Simulation summary

Compound  Symmetry  System  Functional  Remark  Highest phonon wavenumber at q = 0 (without LO–TO splitting) [cm-1]
AuCdI3  C2/m  -  HSE06+D3(BJ)  without LO-TO splitting  151
Ag3NbSeTe3  R3m  lattice parameters set to K3NbSeTe3 values  r2SCAN  without LO-TO splitting  362
BaSr2O3  P-3m1  -  r2SCAN+D3(BJ)  without LO-TO splitting  438
GaRu3  Fm-3m  -  LDA  without LO-TO splitting  215
L21 Fe2GeTi  -  lattice parameters set to TiFe2Si values  LDA  without LO-TO splitting  332
MgSn2Se2Te  P3m1  -  PET-OMAD-S (machine-learned potential)  without LO-TO splitting  213
In3YSb2S6  Cm  -  PBEsol  without LO-TO splitting  257
AsCd2I  I-42d  -  HSE06  without LO-TO splitting  245
titanium(IV) telluride  P6_3mc  +4.5% equibiaxial strain in (0001), other strain components zero  rVV10  without LO-TO splitting  228
As2In4NP  P-42m  -  HSE06  without LO-TO splitting  429
RbRaF6  Pm-3  +1% uniaxial strain along [001]  PBEsol  without LO-TO splitting  333
GeTi3  Pm-3n  -  PBEsol  without LO-TO splitting  331